PBEsol+DMFT run on Ir4Cu3O12 (Im-3) finished: maximum long-time d-shell magnetic moment in the paramagnetic phase = 0.035 μB, max. instantaneous d moment = 0.331 μB
PBEsol+DMFT run on TaIrNiZn (I-4m2) finished: maximum long-time d-shell magnetic moment in the paramagnetic phase = 0.060 μB, max. instantaneous d moment = 1.017 μB
PBEsol+DMFT run on CaV3O8 (C2/m) finished: maximum long-time d-shell magnetic moment in the paramagnetic phase = 0.948 μB, max. instantaneous d moment = 1.531 μB
PBEsol+DMFT run on Mn3PtS8 (R-3m), neutral Pt-on-S antisite (next to 3 Mn), 24-atom cell finished: maximum long-time d-shell magnetic moment in the paramagnetic phase = 3.269 μB, max. instantaneous d moment = 3.492 μB